Computed values

When paired Bi-on-S and S-on-Bi antisites in orthorhombic bismuth sulfide (charge: 0) is calculated with r2SCAN+rVV10, the energy to exchange two nearby atoms is 3.18 eV.